Simulation summary

## AsCrPd(001) [Pnma, no. 62], 3.8 Å film
r2SCAN results
remark: doubtful: it includes the strain energy of another functional's geometry
surface energy per unit area: 1.1 J m-2

## Pt₂Se₃Te [P2/m, no. 10], neutral vacancy on the Se sublattice (site 3 of 3), 24-atom cell
optB86b-vdW results
DOS within ~0.4 eV of EF: 0.342 states/eV per atom

## BaBi₂NiO₁₂SrTe₂ [R3, no. 146]
N12-SX results
calculated bandgap: 4.5 eV

## Cd5S3SeTe [Imm2], (010) surface, 6.4 Å film
PBEsol results
electron affinity (EA): 4.1 eV

## Hf₃In₃Zr [P6₃/m, no. 176], neutral B interstitial defect, 28-atom cell
PBEsol results
DOS within ~0.4 eV of EF: 0.696 states/eV per atom

## Sn4GeSi3 [Amm2], neutral Ge-on-Si antisite (next to 2 Si and 2 Sn), 32-atom cell, from the pure elements
PBEsol results
formation energy: -0.1 eV

## FeSiTa [Pnma, no. 62]
PBEsol+SOC results
DOS within ~0.4 eV of EF: 0.729 states/eV per atom

## Ba2RuZnN [P4/mmm], F substituting for N, 1 in 6
SevenNet-l3i5 (machine-learned potential) results
substitutional energy: -2.3 eV

## GaO₃Si [P3̄1m, no. 162]
HSE06 results
calculated bandgap: 5.2 eV

## Ge₂Ru₃Ta(101) [P4/mmm, no. 123], 11.4 Å film
LDA results
calculated bandgap: 0.0 eV

## Ga₃Mn [Fmmm, no. 69]
HSE06 results
DOS within ~0.4 eV of EF: 0.345 states/eV per atom
near-EF spin polarization: -5.87 %
GH: 29.84 GPa
Young's modulus (Voigt–Reuss–Hill average): 76.81 GPa
maximum spin magnetic moment on a single atom: 4.282 Bohr magnetons
Hill-averaged Poisson ratio: 0.287

## MnNi₂Pd₉ [P4/mmm, no. 123], neutral antisite Mn on the Ni sublattice, 48-atom cell
N12 results
DOS within ~0.4 eV of EF: 1.365 states/eV per atom
near-EF spin polarization: -22.36 %
total magnetic moment per cell: 33.38 Bohr magnetons
maximum spin magnetic moment on a single atom: 3.809 Bohr magnetons